Calculated properties

FeIr₂MnTa₂Zn₂ in No. 115
functional: r²SCAN
C_abs/V of a small sphere in water (400–700 nm): 9.8 μm²/μm³
C_abs/V of a small sphere in water (700–1350 nm): 4.9 μm²/μm³

AsPd₄Sb₃Sr₂ in No. 115
functional: r²SCAN
C_abs/V of a small sphere in water (400–700 nm): 33 μm²/μm³
C_abs/V of a small sphere in water (700–1350 nm): 5.5 μm²/μm³

Mg₃Pd₂Y in No. 191
functional: r²SCAN
C_abs/V of a small sphere in water (400–700 nm): 31 μm²/μm³
C_abs/V of a small sphere in water (700–1350 nm): 3.7 μm²/μm³

CaCu4Ga in Cmmm
functional: r²SCAN
C_abs/V of a small sphere in water (400–700 nm): 32 μm²/μm³
C_abs/V of a small sphere in water (700–1350 nm): 2.4 μm²/μm³

Cu₈Ga₃ in No. 12
functional: r²SCAN
C_abs/V of a small sphere in water (400–700 nm): 22 μm²/μm³
C_abs/V of a small sphere in water (700–1350 nm): 2.0 μm²/μm³

As₂MnPd₇ in No. 139
functional: r²SCAN
C_abs/V of a small sphere in water (400–700 nm): 17 μm²/μm³
C_abs/V of a small sphere in water (700–1350 nm): 5.5 μm²/μm³

As₆MgSc₅ in No. 12
functional: r²SCAN
C_abs/V of a small sphere in water (400–700 nm): 13 μm²/μm³
C_abs/V of a small sphere in water (700–1350 nm): 6.2 μm²/μm³

Al₂PdTa in No. 123
functional: r²SCAN
C_abs/V of a small sphere in water (400–700 nm): 13 μm²/μm³
C_abs/V of a small sphere in water (700–1350 nm): 4.9 μm²/μm³

MgAgGa2 in C2/c
functional: r²SCAN
C_abs/V of a small sphere in water (400–700 nm): 8.1 μm²/μm³
C_abs/V of a small sphere in water (700–1350 nm): 2.1 μm²/μm³

Ge₈IrSc₄ in No. 25
functional: r²SCAN
C_abs/V of a small sphere in water (400–700 nm): 13 μm²/μm³
C_abs/V of a small sphere in water (700–1350 nm): 5.4 μm²/μm³

SrAg2Ga3 in Cmcm
functional: r²SCAN
C_abs/V of a small sphere in water (400–700 nm): 12 μm²/μm³
C_abs/V of a small sphere in water (700–1350 nm): 3.4 μm²/μm³

CaLa2Si6 in P6/mmm
functional: r²SCAN
C_abs/V of a small sphere in water (400–700 nm): 21 μm²/μm³
C_abs/V of a small sphere in water (700–1350 nm): 4.5 μm²/μm³